DFT-HSE06 predicts that YAlCO (P63mc, No. 186) has a computed smallest valence-to-conduction band gap at the same k-point of 3.111 eV.

DFT-PBEsol gives ZrSi2-type HfGe2 (+1% uniaxial strain parallel to [001]) a density of states N(E) averaged over approximately E_F ± 0.2 eV of 0.265 states/eV per atom, an E_strain of 0.871 meV atom⁻¹ and a stress along the uniaxial loading direction (positive for tension) of 1.645 GPa.

DFT (LDA) gives MgSn2As2 (Cmc21, No. 36) (remark: doubtful: it includes the strain energy of another functional's geometry) a ΔH_f of -0.13 eV atom⁻¹.

vdW-DF2 gives stannite Cu2ZnSiS4 (I-42m) a hole effective mass (harmonic mean over directions) of 0.499 m_0, a shear modulus (VRH average) of 31.26 GPa, an E_Hill of 80.41 GPa, a c11 of 90.12 GPa and a c12 of 49.61 GPa.

DFT-r2SCAN gives NaLi2AgI4 (I-42m, No. 121) (remark: without LO-TO splitting) a highest optical phonon frequency at Γ of 277 cm⁻¹.

DFT-HSE06 predicts that MgBeGe2AsP3 (P1, No. 1) (remark: doubtful: it includes the strain energy of another functional's geometry) has a mixing enthalpy with respect to I-4 MgBeGe2P4 and I-4 MgBeGe2As4 of 3.033 meV atom⁻¹.

mBEEF gives Ga2AlP2As (Imm2, No. 44) a hole effective mass (harmonic mean over directions) of 0.251 m_0.

DFT-PBEsol predicts that TaWGe (P4/nmm, No. 129) (lattice fixed to that of TaVGe) has a density of states N(E) averaged over approximately E_F ± 0.2 eV of 0.526 states/eV per atom, an unscreened plasma energy averaged over polarisation directions of 5.208 eV, an in-plane Drude plasma frequency of 5.952 eV, an unscreened plasma frequency along c of 3.243 eV, a ⟨ρλ⟩ (orientational average) of 10.39 10⁻¹⁶ Ω m² and a ρλ figure of merit for basal-plane transport of 8.326 10⁻¹⁶ Ω m².

DFT-r2SCAN predicts that RbScSe2 (R-3m, No. 166) has a largest normal-mode wavenumber at the simulation cell's Brillouin-zone center of 273.9 cm⁻¹.

WC predicts that In2PBi (I-42d, No. 122) has a ΔH_f of -0.04 eV atom⁻¹.

DFT-r2SCAN gives Hf2TiMnAl3 (P6mm, No. 183) (under uniaxial strain of +2% in the [11-20] direction, other dimensions fixed) (remark: doubtful; without LO-TO splitting) a highest optical phonon frequency at Γ of 456 cm⁻¹.

DFT-PBEsol predicts that Ba2ZrTiS6 (Fm-3m, No. 225) has a longitudinal wave velocity of the polycrystalline aggregate of 5.526 km/s, a S-wave velocity of the polycrystalline material of 3.037 km/s and a Debye temperature derived from elastic moduli of 354.3 K.

N12-SX predicts that NaRbTeSe (P3m1) has a computed bandgap energy of 0.99 eV.

DFT-r2SCAN gives Cs2SeI4 (I4/mmm, No. 139) (remark: doubtful) a hole effective mass (harmonic mean over directions) of 6.005 m_0.

DFT-PBEsol gives hcp Al an ab-plane electron-phonon resistivity at room temperature of 2.828 micro-ohm cm, a ρ_c (phonon-limited, 300 K) of 2.443 micro-ohm cm, an e-ph coupling constant of 0.478 and an average distance an electron travels between collisions at room temperature of 18.47 nm. In experiments on Al (Fm-3m), the resistivity is 2.8 μΩ cm (bulk), the resistivity is 2.65 μΩ cm (293 K) and the electron–phonon coupling constant is 0.39 (empirical value).

B1WC gives Na3TeF (Pm-3m, No. 221) (pressure: 2 GPa) a computed bandgap energy of 3.52 eV.

DFT-HSE06 gives InAl3SbAs3 (P3m1, No. 156) ((10-10) biaxial strain, ε = +3%) (remark: without LO-TO splitting) a highest optical phonon frequency at Γ of 355 cm⁻¹.

rVV10 gives SbNS2F6 (C2/m, No. 12) (pressure: 1 GPa) a minimum optical phonon frequency ω_min at the Γ point (imaginary modes negative) of 58.79 cm⁻¹.

Stillinger-Weber (force field) predicts that CdZnSeTe (I212121) (at 8 GPa) has a minimum optical phonon frequency ω_min at the Γ point (imaginary modes negative) of 94.90 cm⁻¹.

DFT-PBEsol gives Cu3CdZn2Te6 (P3m1, No. 156) a ΔH_f of -0.14 eV atom⁻¹.

DFT-HSE06 gives TlTeS (P1, No. 1) ((001) biaxial strain, ε = +1.5%) a computed bandgap energy of 1.67 eV.

DFT-HSE06 predicts that Sm2SbO2 (I4/mmm, No. 139) has a computed bandgap energy of 0.00 eV.

DFT-r2SCAN gives BaSc2O2 (I4/mmm) (remark: without LO-TO splitting) a highest optical phonon frequency at Γ of 547 cm⁻¹.

PBE0 predicts that Pb5S4Te (R-3m, No. 166) ((11-20) biaxial strain, ε = +2%) has a cell volume per atom of 28.8 A^3/atom.

DFT-r2SCAN predicts that Ti3CoIr2Al6 (Cmmm, No. 65) has a cell volume per atom of 14.5 A^3/atom.

OFR2 gives KSrHf2O6 (P4/mmm) a density of states N(E) averaged over approximately E_F ± 0.2 eV of 0.537 states/eV per atom.

rev-vdW-DF2 predicts that KSnSe3 (P-1) (remark: doubtful: it includes the strain energy of another functional's geometry) has a ΔH_f of -0.63 eV atom⁻¹.

DFT (LDA) predicts that Rb2AsF5 (I4mm) (on the lattice of Cs2AsF5) has a computed bandgap energy of 4.82 eV.

DFT-PBEsol predicts that K3RbCdAs2 (R3m, No. 160) (remark: doubtful) has a total (electronic + ionic) dielectric constant of 8.9.

r²SCAN+D3(BJ) predicts that Al3GaP2As2 (Amm2, No. 38) (under uniaxial strain of +1.6% in the [100] direction, other dimensions fixed) has a total (electronic + ionic) dielectric constant of 10.5.

SevenNet-l3i5 (machine-learned potential) predicts that GaAlNP (P3m1, No. 156) (-2.25% uniaxial strain parallel to [11-20]) has an E_strain of 2.395 meV atom⁻¹ and a stress along the uniaxial loading direction (positive for tension) of -2.173 GPa.

rVV10 predicts that Mo4STe7 (P3m1, No. 156) (remark: without LO-TO splitting) has a highest optical phonon frequency at Γ of 346 cm⁻¹.